Calculated properties

Formula & Space group & Case & Functional & Remark & Result & experimental value \\
\hline
Rb₂MnF₅ & P4/mmm & - & HSE06 hybrid DFT & not the ground state & incompressibility 22 GPa & - \\
Sr₃MgP & Pm3̄m & neutral magnesium on the strontium site (Mg_Sr), simulation box of 40 atoms & DFT-LDA & - & density of states N(E) averaged over approximately E_F ± 0.4 eV 0.903 states/eV per atom & - \\
BaAuZnGa₂(100) slab & I4̄m2 & slab thickness = 9.2 Å & r2SCAN meta-GGA & - & E_surf 0.76 J m-2 & - \\
NbRu₅NiAl₅ & I4̄m2 & neutral aluminum-site vacancy (V_Al) (site 3 of 3), 24-atom simulation cell, with respect to the elemental phases & DFT (PBEsol) & - & defect formation energy 4.22 eV & - \\
wolframite-type InVO₄ & - & substitutional hydrogen impurity at the oxygen site (H_O) (4-fold site), substitution level 1/32 & DFT (PBEsol) & - & net μ_spin per cell 0.996 μ_B; largest atomic spin magnetic moment 0.158 μ_B & - \\
CaMgPd & - & (100) film, about 14 Å thick, with Sn for the outermost Mg & HSE06 hybrid DFT & - & work function 4.00 eV & - \\
wadsleyite (Mg₂SiO₄) & - & - & GW (G0W0 from r2SCAN) & - & calculated widest DOS gap near the Fermi level E_F 7.894 eV; calculated E_LUMO − E_HOMO 7.894 eV & Mg2SiO4 (forsterite, Pnma): band gap = 8.8 eV (298 K, approximate value) \\
ScCrO₄ & Cmcm & substitutional molybdenum impurity at the chromium site (Mo_Cr), substitution level 1/6 & AM05 & doubtful: it includes the strain energy of another functional's geometry & ΔE_sub -0.17 eV & - \\